First-principles data

- KUCuS3 (Cmcm): PBEsol net magnetic moment 0.33 μB per atom